DFT results

[r²SCAN+rVV10] orthorhombic KCaCl3: volume = 27.9 Å³ per atom